DFT results

| Compound | Space group | Method | Result |
|---|---|---|---|
| Mn17Zr2 | Cm | r2SCAN | highest spin moment in any atom-centred sphere 3.72 Bohr magnetons |
| AuGdOS | P2221 | r2SCAN | highest spin moment in any atom-centred sphere 6.85 Bohr magnetons; average spin splitting in the highest 1 eV of occupied states 0.012 eV; avg. spin splitting (CBM to CBM + 1 eV) 0.018 eV; ΔE (lowest non-altermagnetic order minus lowest altermagnetic order) 0.0 meV per magnetic atom |
| C4H6MnO6 | P212121 | r2SCAN+U+rVV10 | highest spin moment in any atom-centred sphere 4.23 Bohr magnetons; average spin splitting in the highest 1 eV of occupied states 0.001 eV; avg. spin splitting (CBM to CBM + 1 eV) 0.007 eV; ΔE (lowest non-altermagnetic order minus lowest altermagnetic order) 0.3 meV per magnetic atom |
| RuRbF6 | R-3m | r2SCAN | highest spin moment in any atom-centred sphere 1.63 Bohr magnetons |
| PaCl4 | I41/amd | r2SCAN+rVV10 | highest spin moment in any atom-centred sphere 0.92 Bohr magnetons |
| Fe3NaBr9 | Cc | r2SCAN+U+rVV10 | highest spin moment in any atom-centred sphere 3.86 Bohr magnetons; average spin splitting in the highest 1 eV of occupied states 0.012 eV; avg. spin splitting (CBM to CBM + 1 eV) 0.004 eV; ΔE (lowest non-altermagnetic order minus lowest altermagnetic order) 0.6 meV per magnetic atom |
| UHg3Cl6 | C2/c | r2SCAN+rVV10 | highest spin moment in any atom-centred sphere 1.09 Bohr magnetons |
| V3Sc2Ge4 | P21/c | r2SCAN | highest spin moment in any atom-centred sphere 1.38 Bohr magnetons; ΔE (lowest non-altermagnetic order minus lowest altermagnetic order) -33 meV per magnetic atom |
| SrCoRhAs2 | I-4m2 | r2SCAN | highest spin moment in any atom-centred sphere 1.47 Bohr magnetons |
| Mn2CdCl6 | P-31m | r2SCAN+U+rVV10 | highest spin moment in any atom-centred sphere 4.51 Bohr magnetons |
| NiSbO2Cl | P21/m | r2SCAN+U+rVV10 | highest spin moment in any atom-centred sphere 1.67 Bohr magnetons |
| LaFe4Al8 | I4/mmm | r2SCAN | highest spin moment in any atom-centred sphere 2.22 Bohr magnetons; ΔE (lowest non-altermagnetic order minus lowest altermagnetic order) -16 meV per magnetic atom |